α-Bi₂Te₃, scheme: MBD-FI, parts: layers / HSE06 without dispersion (on r²SCAN+rVV10's structures) / exfoliation energy in HSE06 without a dispersion term 1.6 meV/Å²